InAlP2 (P-4m2) with Zn on 12.5% of the In sites (1.4×10²¹ cm⁻³), ordered alloy, periodic array of neutral dopants, at the undoped r2SCAN lattice, no spin-orbit coupling
functional: r2SCAN meta-GGA
remark: not checked against measurements
energy of the conduction valley at 0.21 of the way from Γ to Z relative to the band edge (undoped host): 0.134 eV
change on doping in the energy of the conduction valley at 0.21 of the way from Γ to Z relative to the band edge: -0.021 eV
energy of the conduction valley at R relative to the band edge (undoped host): 0.267 eV
change on doping in the energy of the conduction valley at R relative to the band edge: -0.018 eV